Formula  Symmetry  Case  Method  Result
WSi  P4/nmm, tetragonal  +2% uniaxial deformation along [100], cell otherwise fixed  DFT (LDA)  frequency of the lowest Γ-point optical mode (negative values denote imaginary frequencies) 165.1 1/cm
Ga3AlPAs3  Pmm2, orthorhombic  biaxially strained by +1.5% in the (001) plane, cell otherwise fixed  DFT-r2SCAN  frequency of the lowest Γ-point optical mode (negative values denote imaginary frequencies) 78.74 1/cm; average electronic part of the relative permittivity 10.40; mean long-wavelength refractive index 3.225
CsK2RbAu2P2  Pm, monoclinic  -  DFT-HSE06  frequency of the lowest Γ-point optical mode (negative values denote imaginary frequencies) 32.36 1/cm
GeNb3C3Sn  Pmm2  +0.5% biaxial strain in the (001) plane  rVV10  frequency of the lowest Γ-point optical mode (negative values denote imaginary frequencies) 36.25 1/cm